## MnCuZnP$_2$ in Pmmn
r2SCAN+rVV10 results
density: 4.99 g cm⁻³
energy above the lowest-energy combination of other phases: 132 meV per atom
cohesion energy: 3.50 eV atom⁻¹
electronic DOS g(E$_F$): 0.35 per eV per atom

## La$_2$MnIrN$_4$ in I4/mmm
DFT (r2SCAN) results
density: 8.76 g cm⁻³
energy above the lowest-energy combination of other phases: 62 meV per atom
cohesion energy: 5.63 eV atom⁻¹
electronic DOS g(E$_F$): 0.34 per eV per atom

## K$_2$NiO$_3$ in C2/c
DFT (r2SCAN) results
density: 3.45 g cm⁻³
energy above the lowest-energy combination of other phases: 37 meV per atom
cohesion energy: 3.74 eV atom⁻¹

## LaNbF$_7$ in C2/c
r2SCAN+rVV10 results
density: 5.15 g cm⁻³
energy above the lowest-energy combination of other phases: 22 meV per atom
cohesion energy: 5.73 eV atom⁻¹

## Mo$_2$Mn$_3$Ge in P6$_3$/mmc
DFT (r2SCAN) results
density: 8.84 g cm⁻³
energy above the lowest-energy combination of other phases: 88 meV per atom
cohesion energy: 4.16 eV atom⁻¹
electronic DOS g(E$_F$): 0.77 per eV per atom

## CoGaSb2 in Cmce
r2SCAN+rVV10 results
density: 7.87 g cm⁻³
energy above the lowest-energy combination of other phases: 246 meV per atom
electronic DOS g(E$_F$): 0.36 per eV per atom

## ZnGaN$_2$ in P$\bar{3}$m1
DFT (r2SCAN) results
density: 5.23 g cm⁻³
energy above the lowest-energy combination of other phases: 119 meV per atom
cohesion energy: 3.69 eV atom⁻¹
electronic DOS g(E$_F$): 0.15 per eV per atom

## BaAl2O4 in R-3
DFT (r2SCAN) results
density: 4.40 g cm⁻³
cohesion energy: 6.19 eV atom⁻¹
measured: BaAl2O4 (P63): density 3.99 g/cm³

## Ta$_2$Os$_6$C in Fm$\bar{3}$m
DFT (r2SCAN) results
density: 20.12 g cm⁻³
cohesion energy: 8.22 eV atom⁻¹
electronic DOS g(E$_F$): 0.481 per eV per atom

## Ni$_4$AlPSe$_4$ in R3m
r2SCAN+rVV10 results
density: 5.81 g cm⁻³
energy above the lowest-energy combination of other phases: 30 meV per atom
cohesion energy: 4.32 eV atom⁻¹

## AlN in Pnma, nonmagnetic calculation
DFT (r2SCAN) results
density: 2.89 g cm⁻³
cohesion energy: 5.69 eV atom⁻¹
measured: AlN (P63mc): cohesive energy 5.76 eV per atom (heats of formation); AlN (wurtzite, P63mc): density 3.3 g/cm³ (298 K)

## MnCu$_4$C$_2$S$_2$ in P$\bar{1}$
r2SCAN+rVV10 results
density: 5.09 g cm⁻³
energy above the lowest-energy combination of other phases: 74 meV per atom
cohesion energy: 4.86 eV atom⁻¹
electronic DOS g(E$_F$): 0.27 per eV per atom

## CaTiRhAgBi$_3$ in Pm
DFT (r2SCAN) results
density: 8.70 g cm⁻³
energy above the lowest-energy combination of other phases: 71 meV per atom
cohesion energy: 3.60 eV atom⁻¹
electronic DOS g(E$_F$): 0.17 per eV per atom

## LiBiO$_2$ in P4/nmm
DFT (r2SCAN) results
density: 6.13 g cm⁻³
cohesion energy: 3.71 eV atom⁻¹

## MnS$_2$ in R$\bar{3}$m
r2SCAN+rVV10 results
density: 3.57 g cm⁻³
energy above the lowest-energy combination of other phases: -46 meV per atom
cohesion energy: 4.00 eV atom⁻¹
measured: MnS2 (hauerite, Pa-3): density 3.46 g/cm³ (specific gravity)

## Sr$_2$Be$_2$Si$_{15}$ in R3
DFT (r2SCAN) results
density: 2.56 g cm⁻³
cohesion energy: 4.32 eV atom⁻¹

## Zn$_2$NI in Pnma
vdW-DF-cx results
density: 5.79 g cm⁻³
energy above the lowest-energy combination of other phases: -52 meV per atom

## MnCr$_2$VTe$_4$ in P$\bar{1}$
DFT (r2SCAN) results
density: 6.24 g cm⁻³
energy above the lowest-energy combination of other phases: 68 meV per atom
cohesion energy: 3.44 eV atom⁻¹

## TaMnSi$_2$ in Immm
DFT (r2SCAN) results
density: 9.13 g cm⁻³
energy above the lowest-energy combination of other phases: 20 meV per atom
cohesion energy: 5.58 eV atom⁻¹
electronic DOS g(E$_F$): 0.36 per eV per atom

## Ge$_2$S$_3$F$_2$ in P2
r2SCAN+rVV10 results
density: 3.18 g cm⁻³
energy above the lowest-energy combination of other phases: 18 meV per atom
cohesion energy: 3.89 eV atom⁻¹

## BaFeNiP2 in I-4m2
DFT (r2SCAN) results
density: 5.59 g cm⁻³
energy above the lowest-energy combination of other phases: -24 meV per atom
cohesion energy: 4.50 eV atom⁻¹
electronic DOS g(E$_F$): 0.49 per eV per atom

## CaYNiF$_7$ in P2$_1$/m
r2SCAN+U results
density: 4.08 g cm⁻³
energy above the lowest-energy combination of other phases: 58 meV per atom

## K$_2$ReCl$_2$F$_4$ in P4$_2$/mnm
DFT (r2SCAN) results
density: 3.42 g cm⁻³
energy above the lowest-energy combination of other phases: -4 meV per atom
cohesion energy: 4.09 eV atom⁻¹

## Fe$_2$PdSb$_6$ in Pnnm
r2SCAN+rVV10 results
density: 8.26 g cm⁻³
energy above the lowest-energy combination of other phases: 30 meV per atom
cohesion energy: 3.55 eV atom⁻¹
electronic DOS g(E$_F$): 0.15 per eV per atom